formula; symmetry; method; net moment [μB per atom]
CoPd2; Immm; DFT-r2SCAN; 0.91
BaCaMnO4; I4mm; vdW-DF; 0.00